DFT results

Task: estimate the GGA-PBEsol result for substitutional Ir on the Si sublattice paired with a single Si vacancy in IrSi (Pnma, No. 62) (remark: not checked against measurements; the perfect crystal would probably distort at 0 K; the crystal distorts easily, so it may depend on the cell; may not be converged with the cell's size).
Answer: binding energy (Si vacancy and Ir on Si's site, positive = bound) 0.56 eV